According to r2SCAN+rVV10, a freestanding HfO2 membrane with (001) faces and 6 cation layers, derived from the polar oIII polymorph (Pca2_1) (bulk P ∥ c, 1 NH3/face taken up in a 26 Å² cell, P+ and P− faces as cut) (remark: not checked against measurements; the film left that phase as it relaxed, and what it became depends on the search) has a half the slab's total excess 2D stress along the 5.01 Å lattice vector (tensile positive) of -8.25 N/m, an excess in-plane normal force per unit width per face perpendicular to the 5.01 Å cell edge (positive in tension) of -5.97 N/m and a magnitude of the excess stress σxy per face (x along the 5.01 Å cell edge) of 0.39 N/m.